Calculated properties

formula  system  functional  remark  polar displacement of the metals along the metal-oxygen chain axis [Å]
an NbOI2-type monolayer of NbOBr2  at +4% strain along the halogen-bridged axis with the other axis held, relaxed from a polar start  r2SCAN+rVV10  this method missed its lab check  0.109
NbOI₂-type NbOCl₂ monolayer  under +4% biaxial strain, relaxed from a polar initial structure  r2SCAN+rVV10  this method missed its lab check  0.235